DD-r2SCANH run on monoclinic ZnSnGe2O7 (C2, #5) finished: calculated widest gap near the Fermi level = 5.598 eV, calculated gap between filled and empty levels = 5.598 eV